Calculated properties

formula; space group; system; method; result
SO2; No. 4; at p = 0.5 GPa; SCAN; theoretical min. direct gap 3.514 eV
Y6WS12; No. 148; (0001) plane strained biaxially by -2.4%; DFT-HSE06; "theoretical min. direct gap 1.486 eV; mh* (harmonic average over directions) 0.596 m₀; strain energy Es 10.87 meV/atom; mean biaxial stress (tension positive) -3.092 GPa"